Calculated properties

CuAlGeSe4 (I-4) was studied in HSE06 + SOC, where its undoped thermopower S at 900 K with relaxation time inversely proportional to the DOS equals -756 μV K⁻¹.